Computed values

* amorphous SiO₂ slab bearing 4.1 OH per square nanometer of surface, band of the C-C stretch of CH bonded to two C and Hf (the higher in wavenumber of 2 such; 2 modes per cell) at the reacting site after the step O-H* + O-Hf(C5H5)(NMe2)2* → (O)2Hf(C5H5)(NMe2)* + HNMe2 (earlier: HfCp(NMe2)3 binds at O-H and loses NMe2 as HNMe2), 1.5 nm² cell: rev-vdW-DF2 (remark: one small patch, and a learned potential made the glass; the product may have lower forms) bond length averaged over the stretching bonds 1.422 Å
* hydroxylated alpha-Al₂O₃ (0001) carrying 15.3 × 10¹⁴ bridging OH/cm², band of the O-H stretch of hydrogen-bonded OH bonded to two Al (mixed with the O-H stretch of weakly hydrogen-bonded OH bonded to two Al; the highest in wavenumber of 3 such; one mode per cell) at the reacting site after the step O-H* + SiMe3Cl → O-SiMe3* + HCl, 1.4 nm² cell: HSE06-D3(BJ) (remark: the product may have lower forms) bond length averaged over the stretching bonds 0.953 Å
* otherwise H-covered Si(001)-2×1, band of the Si-H stretch of SiH2 bonded to two Si (the lower in wavenumber of 2 such; one mode per cell) at the reacting site before the step Cl* + H* → HCl(g) (with both atoms from the first of two neighbouring top atoms that aren't dimerised (SiH-Cl and SiH-H); each site atom also has an outer H), 2.4 nm² cell: r²SCAN+rVV10 bond length averaged over the stretching bonds 1.492 Å, axial component of the bond's Cartesian interatomic force constant 15.9 eV/Å²
* clean AlN(10-10), band of the Al-N stretch of NH bonded to Al and N (mixed with the skeletal bend at NH2 bonded to Al and N; one mode per cell) at the reacting site after the step N2H4(g) → N2H3* + H* (at two bonded surface atoms (bare Al and bare N)), 1.2 nm² cell: rev-vdW-DF2 (remark: the product may have lower forms) bond length averaged over the stretching bonds 1.895 Å